With DFT (PBEsol), we obtain for the solute Ag on the (111) surface of Rh (space group Fm-3m) (unreconstructed, with the B step (close-packed, with a triangular microfacet), on the vicinal (332) surface with terraces 12.3 Å wide, one Ag per 8.0 Å of step, with Ag as an adatom on the terrace, in an fcc hollow) (remark: converged only to about 0.04 eV) a change in the work function from the clean surface's of -0.43 eV.

Calculations on atomic B_ads on the (110) face of Mo (space group Im-3m) (unreconstructed vicinal (5 4 -1) surface, steps along [1-11], 11.5 Å terraces, one B per 8.1 Å of step, B at the step bonded to 2 step-foot, 1 terrace and 1 step-edge Mo) with DFT (PBEsol) (remark: converged only to about 0.04 eV) yield a change in the work function from the clean surface's of 0.08 eV.

Calculations on adsorbed atomic C on the (100) surface of TiN (space group Fm-3m) (unreconstructed, with the step along [010], on the vicinal (501) surface with terraces 10.5 Å wide, one C per 8.4 Å of step, with C in the terrace's middle, bonded to 1 N of the terrace) with DFT (PBEsol) (remark: converged only to about 0.04 eV) yield a change in the work function from the clean surface's (the lower of its 2 distinct values) of 0.51 eV and a change in the work function from the clean surface's (the higher of its 2 distinct values) of 0.60 eV.